We ran r²SCAN+rVV10 on an isolated Co adatom on Au(111) under 3% biaxial tensile strain (remark: this method missed its lab check on metal adatoms) and found that its adsorption energy referenced to the isolated gas-phase atom (negative if bound) is -3.307 eV.
We ran GGA-PBEsol on Zr/W(110) (single adatom) (remark: the same calculation in r2SCAN+rVV10 missed its lab check on metal adatoms) and found that its adsorption energy referenced to the isolated gas-phase atom (negative if bound) is -7.018 eV.
We ran RPBE on a single Pt atom adsorbed on clean TiC(100) (remark: the same calculation in r2SCAN+rVV10 missed its lab check on metal adatoms) and found that its adsorption energy referenced to the isolated gas-phase atom (negative if bound) is -3.934 eV.
We ran GGA-PBEsol on Au/Ir(100) (single adatom) (remark: the same calculation in r2SCAN+rVV10 missed its lab check on metal adatoms) and found that its adsorption energy referenced to the isolated gas-phase atom (negative if bound) is -4.067 eV.
When a single Cu adatom on the Ta(110) surface alloy with 25 at.% Cr in the outermost layer is calculated with RPBE (remark: the same calculation in r2SCAN+rVV10 missed its lab check on metal adatoms; the added element's arrangement is assumed), the adsorption energy referenced to the isolated gas-phase atom (negative if bound) is -3.309 eV.
We ran rev-vdW-DF2 on a single nickel adatom supported on monolayer HfSe2 in the 1T phase (remark: the same calculation in r2SCAN+rVV10 missed its lab check on metal adatoms; the program warned about an electronic state) and found that its adsorption energy referenced to the isolated gas-phase atom (negative if bound) is -4.248 eV.
We ran RPBE on a single Ti adatom on Ni(111) under 1.5% of biaxial tension (remark: the same calculation in r2SCAN+rVV10 missed its lab check on metal adatoms) and found that its adsorption energy referenced to the isolated gas-phase atom (negative if bound) is -4.908 eV.
When a single W adatom on the Cu(100) surface alloy with 25 at.% Mg in the outermost layer is calculated with r²SCAN+rVV10 (remark: this method missed its lab check on metal adatoms; the adatom is metastable, as it's lower once it enters or rearranges the surface; functionals disagree on its spin; the added element's arrangement is assumed), the adsorption energy referenced to the isolated gas-phase atom (negative if bound) is -3.394 eV.
We ran HSE06+D3(BJ)//r²SCAN+rVV10 on a single zinc adatom supported on monolayer PtSe2 in the 1T phase (remark: the same calculation in r2SCAN+rVV10 missed its lab check on metal adatoms) and found that its adsorption energy referenced to the isolated gas-phase atom (negative if bound) is -0.334 eV.
When a single Sn adatom on bare Si(100), with buckled dimers (p(2×2)) is calculated with rev-vdW-DF2 (remark: the same calculation in r2SCAN+rVV10 missed its lab check on metal adatoms), the adsorption energy referenced to the isolated gas-phase atom (negative if bound) is -3.315 eV.
When a single Pt adatom on Mo(211) is calculated with RPBE (remark: the same calculation in r2SCAN+rVV10 missed its lab check on metal adatoms), the adsorption energy referenced to the isolated gas-phase atom (negative if bound) is -5.903 eV.
When a single Sb atom adsorbed on clean RuAl(110) is calculated with r²SCAN+rVV10 (remark: not checked against measurements; the program warned about an electronic state; the slab's magnetism may be an artefact), the adsorption energy referenced to the isolated gas-phase atom (negative if bound) is -4.348 eV.
We ran HSE06+D3(BJ)//r²SCAN+rVV10 on a single Pd adatom on bare wurtzite ZnO(10-10) (remark: the same calculation in r2SCAN+rVV10 missed its lab check on metal adatoms) and found that its adsorption energy referenced to the isolated gas-phase atom (negative if bound) is -1.755 eV.
When Ga/Pd(100) (single adatom) is calculated with r²SCAN+rVV10 (remark: this method missed its lab check on metal adatoms; the slab's magnetism may be an artefact), the adsorption energy referenced to the isolated gas-phase atom (negative if bound) is -4.978 eV.
We ran rev-vdW-DF2 on a single C atom adsorbed on clean NiAl(110) (remark: not checked against measurements) and found that its adsorption energy referenced to the isolated gas-phase atom (negative if bound) is -6.722 eV.
When an isolated Mn atom on a WSe2 monolayer under 1.5% in-plane biaxial tensile strain is calculated with GGA-PBEsol (remark: the same calculation in r2SCAN+rVV10 missed its lab check on metal adatoms; a closer site of lower spin may have been missed), the adsorption energy referenced to the isolated gas-phase atom (negative if bound) is -0.826 eV.
We ran r²SCAN+rVV10 on a single tungsten adatom on silver (111) subjected to 1.5% in-plane biaxial compression (remark: this method missed its lab check on metal adatoms) and found that its adsorption energy referenced to the isolated gas-phase atom (negative if bound) is -2.288 eV.
When an isolated Pt adatom on Rh(111) under 3% biaxial tensile strain is calculated with GGA-PBEsol (remark: the same calculation in r2SCAN+rVV10 missed its lab check on metal adatoms), the adsorption energy referenced to the isolated gas-phase atom (negative if bound) is -5.258 eV.
When a single Nb adatom on Ru(0001), with a full layer of H in fcc hollows is calculated with RPBE (remark: the same calculation in r2SCAN+rVV10 missed its lab check on metal adatoms; the adatom is metastable, as it's lower once it enters or rearranges the surface), the adsorption energy referenced to the isolated gas-phase atom (negative if bound) is -4.396 eV.
We ran HSE06+D3(BJ)//r²SCAN+rVV10 on a single Ga adatom on bare β-Si3N4(0001) (remark: the same calculation in r2SCAN+rVV10 missed its lab check on metal adatoms; the adatom is metastable, as it's lower once it enters or rearranges the surface; the surface is metastable, as it has a lower form) and found that its adsorption energy referenced to the isolated gas-phase atom (negative if bound) is -3.194 eV.
When Si/Zn(0001) (single adatom) is calculated with GGA-PBEsol (remark: not checked against measurements), the adsorption energy referenced to the isolated gas-phase atom (negative if bound) is -3.459 eV.
When a single Rh atom adsorbed on the bare (-111) surface of monoclinic HfO2 is calculated with HSE06+D3(BJ)//r²SCAN+rVV10 (remark: the same calculation in r2SCAN+rVV10 missed its lab check on metal adatoms; the adatom is metastable, as it's lower once it enters or rearranges the surface), the adsorption energy referenced to the isolated gas-phase atom (negative if bound) is -2.462 eV.
We ran GGA-PBEsol on a single Sb adatom on 4H-SiC(0001), with one H on each top Si atom (remark: not checked against measurements; it has partly or wholly broken a bond of the surface) and found that its adsorption energy referenced to the isolated gas-phase atom (negative if bound) is -1.357 eV.
When an isolated W adatom on a pseudomorphic Ru monolayer on Pt(111) is calculated with RPBE (remark: the same calculation in r2SCAN+rVV10 missed its lab check on metal adatoms; the adatom is metastable, as it's lower once it enters or rearranges the surface; the added element's arrangement is assumed), the adsorption energy referenced to the isolated gas-phase atom (negative if bound) is -7.274 eV.
When a single Ti adatom on Al(111) under 1.5% of biaxial tension is calculated with RPBE (remark: the same calculation in r2SCAN+rVV10 missed its lab check on metal adatoms), the adsorption energy referenced to the isolated gas-phase atom (negative if bound) is -3.025 eV.
We ran r²SCAN+rVV10 on a single Sn adatom on Ti(0001) (remark: this method missed its lab check on metal adatoms) and found that its adsorption energy referenced to the isolated gas-phase atom (negative if bound) is -4.326 eV.
We ran r²SCAN+rVV10 on a single Co adatom on the Co_0.75Sb_0.25 surface alloy on Co(0001) (alloyed in the top layer only) (remark: this method missed its lab check on metal adatoms; the adatom is metastable, as it's lower once it enters or rearranges the surface; the added element's arrangement is assumed) and found that its adsorption energy referenced to the isolated gas-phase atom (negative if bound) is -3.368 eV.
When a single Mo adatom on graphene under 3% of biaxial tension is calculated with rev-vdW-DF2 (remark: the same calculation in r2SCAN+rVV10 missed its lab check on metal adatoms; functionals disagree on its spin), the adsorption energy referenced to the isolated gas-phase atom (negative if bound) is -0.932 eV.
When a single zinc adatom supported on monolayer SnS2 in the 1T phase is calculated with rev-vdW-DF2 (remark: the same calculation in r2SCAN+rVV10 missed its lab check on metal adatoms), the adsorption energy referenced to the isolated gas-phase atom (negative if bound) is -0.925 eV.